Within HSE06, Fe_Ga in GaN (charge -1, spin 2, about Cs symmetry, nucleus: Ga with 4 N at 1.91 to 1.96 Å, 3.17 Å from the atom with the most spin, mean of 2 alike) is found to have a ⁶⁹Ga quadrupole coupling constant of -12.5 MHz, a quadrupole asymmetry parameter of 0.19, a Voronoi atomic spin population ρ of 0.008 electrons, a site-projected net spin of s character (PAW sphere) of 0.002 electrons, a net p-electron spin within the atom's projector augmented-wave sphere of 0.003 electrons and a d-orbital spin population in the atom's PAW sphere of 0.003 electrons.